a PtBi/α-Ga<sub>2</sub>O<sub>3</sub>(0001) stack was studied in DFT (r2SCAN), where its γ<sub>int</sub> equals 1.28 J m⁻². Within DFT (r2SCAN), HfNi2Ga on 3C-SiC(110) is found to have a γ<sub>int</sub> of 1.80 J m⁻².